First-principles data

According to CAM-B3LYP, AgKO2 (space group #15) (remark: doubtful: it includes the strain energy of another functional's geometry) has a ΔE relative to Pmmm of -3.46 meV per atom.